First-principles data

Formula, System, Theory, Remark, Result
gas-phase reaction TiI(OMe)3 → TiI(OMe)2 + OMe, -, a collision-limit estimate on CCSD(T)//PBE0-D3(BJ), not checked against measurements, "log10 k∞ (s⁻¹), upper bound, 200 °C -25.2; log10 k∞ (s⁻¹), upper bound, 300 °C -17.4; log10 k∞ (s⁻¹), upper bound, 400 °C -11.9"
gas-phase reaction [GeEt2]2 → 2 GeEt2, -, a collision-limit estimate on r²SCAN-D4//PBE0-D3(BJ), not checked against measurements, "log10 k∞ (s⁻¹), upper bound, 200 °C -0.6; log10 k∞ (s⁻¹), upper bound, 300 °C 3.0; log10 k∞ (s⁻¹), upper bound, 400 °C 5.5"
gas-phase reaction [V(SH)4]2 → 2 V(SH)4, -, a collision-limit estimate on ωB97M(2)//PBE0-D3(BJ), not checked against measurements; a ground state's spin is unsure, "log10 k∞ (s⁻¹), upper bound, 200 °C 8.9; log10 k∞ (s⁻¹), upper bound, 300 °C 10.9; log10 k∞ (s⁻¹), upper bound, 400 °C 12.3"
gas-phase reaction MoCl5(SH) → MoCl5 + SH, -, a collision-limit estimate on ωB97M-V//PBE0-D3(BJ), "not checked against measurements; unsure, as CCSD(T) disagrees; at the collision or kT/h limit", "log10 k∞ (s⁻¹), upper bound, 300 °C 13.1; log10 k∞ (s⁻¹), upper bound, 400 °C 13.1"
gas-phase reaction ZrCl3(acac) → ZrCl2(acac) + Cl, acac: acetylacetonato, a collision-limit estimate on CCSD(T)//PBE0-D3(BJ), not checked against measurements, "log10 k∞ (s⁻¹), upper bound, 200 °C -28.1; log10 k∞ (s⁻¹), upper bound, 300 °C -20.3; log10 k∞ (s⁻¹), upper bound, 400 °C -14.8"
gas-phase reaction Pt(CO)3(PEt3) → Pt(CO)2(PEt3) + CO, -, a collision-limit estimate on ωB97M(2)//PBE0-D3(BJ), not checked against measurements, "log10 k∞ (s⁻¹), upper bound, 200 °C 10.7; log10 k∞ (s⁻¹), upper bound, 300 °C 12.1; log10 k∞ (s⁻¹), upper bound, 400 °C 13.0"
gas-phase reaction Ti(OH) → Ti + OH, -, a collision-limit estimate on PBE0-D3(BJ), not checked against measurements; a ground state's spin is unsure, "log10 k∞ (s⁻¹), upper bound, 200 °C -34.9; log10 k∞ (s⁻¹), upper bound, 300 °C -26.1; log10 k∞ (s⁻¹), upper bound, 400 °C -19.9"
the gas-phase reaction SiMe2(OH)2 → SiMe(OH)2 + Me, -, a collision-limit estimate on ωB97M(2)//PBE0-D3(BJ), not checked against measurements, "log10 k∞ (s⁻¹), upper bound, 200 °C -25.5; log10 k∞ (s⁻¹), upper bound, 300 °C -17.8; log10 k∞ (s⁻¹), upper bound, 400 °C -12.4"
gas-phase reaction SiH3(NsBu2) → SiH2(NsBu2) + H, -, a collision-limit estimate on ωB97M(2)//PBE0-D3(BJ), not checked against measurements, "log10 k∞ (s⁻¹), upper bound, 200 °C -24.5; log10 k∞ (s⁻¹), upper bound, 300 °C -17.3; log10 k∞ (s⁻¹), upper bound, 400 °C -12.2"
gas-phase reaction AlCl2(OSiH3) → AlCl(OSiH3) + Cl, -, a collision-limit estimate on ωB97M-V//PBE0-D3(BJ), not checked against measurements, "log10 k∞ (s⁻¹), upper bound, 200 °C -37.2; log10 k∞ (s⁻¹), upper bound, 300 °C -27.7; log10 k∞ (s⁻¹), upper bound, 400 °C -21.0"
the gas-phase reaction AlMe2(Me-amd) → AlMe2 + Me-amd, "Me-amd: N,N'-dimethylacetamidinato", a collision-limit estimate on r²SCAN-D4//PBE0-D3(BJ), not checked against measurements, "log10 k∞ (s⁻¹), upper bound, 200 °C -32.5; log10 k∞ (s⁻¹), upper bound, 300 °C -23.4; log10 k∞ (s⁻¹), upper bound, 400 °C -16.9"
gas-phase reaction InF2(OH) → InF(OH) + F, -, a collision-limit estimate on CCSD(T)//PBE0-D3(BJ), not checked against measurements, "log10 k∞ (s⁻¹), upper bound, 200 °C -31.1; log10 k∞ (s⁻¹), upper bound, 300 °C -22.7; log10 k∞ (s⁻¹), upper bound, 400 °C -16.8"
gas-phase reaction RhCp(CO)(NMe3) → RhCp(NMe3) + CO, -, a collision-limit estimate on ωB97M(2)//PBE0-D3(BJ), not checked against measurements, "log10 k∞ (s⁻¹), upper bound, 200 °C -6.7; log10 k∞ (s⁻¹), upper bound, 300 °C -2.1; log10 k∞ (s⁻¹), upper bound, 400 °C 1.1"
gas-phase reaction Si(OMe)3(OiPr) → Si(OMe)2(OiPr) + OMe, -, a collision-limit estimate on PBE0-D3(BJ), not checked against measurements, "log10 k∞ (s⁻¹), upper bound, 200 °C -34.2; log10 k∞ (s⁻¹), upper bound, 300 °C -24.8; log10 k∞ (s⁻¹), upper bound, 400 °C -18.2"
the gas-phase reaction ZnCl2(AsH3) → ZnCl2 + AsH3, -, a collision-limit estimate on PBE0-D3(BJ), not checked against measurements, "log10 k∞ (s⁻¹), upper bound, 200 °C 11.4; log10 k∞ (s⁻¹), upper bound, 300 °C 12.1; log10 k∞ (s⁻¹), upper bound, 400 °C 12.5"
gas-phase reaction Ti(NiPr2)(OMe)3 → Ti(OMe)3 + NiPr2, -, a collision-limit estimate on PBE0-D3(BJ), not checked against measurements, "log10 k∞ (s⁻¹), upper bound, 200 °C -9.1; log10 k∞ (s⁻¹), upper bound, 300 °C -3.7; log10 k∞ (s⁻¹), upper bound, 400 °C 0.1"